Simulation summary

MnCoP (P-62m) was studied in GGA-PBEsol, where its formation energy equals -0.69 eV per atom.